Compound & Symmetry & Case & Method & Remark & Surface energy [J/m²] \\
\hline
AuIr$_9$Zr$_{10}$Ge$_2$Sb$_8$ & No. 8 & (1 5 -1) facet & r²SCAN+rVV10 & may be polar & 1.97 \\